C3H8AgN5O2 (P21)
functional: r²SCAN+rVV10
enthalpy of formation: -0.2 eV per atom

rhodochrosite (manganous carbonate)
functional: r²SCAN+U
electron effective mass in the ab plane: 1.2 m_0
electron effective mass m_e* along the c direction: 3.7 m_0

TlCuNpTe3 (Cmcm)
functional: r²SCAN+rVV10
mean atomic volume: 31 A^3/atom

VNi6Ge (P4/mmm)
functional: r2SCAN
mean atomic volume: 11 A^3/atom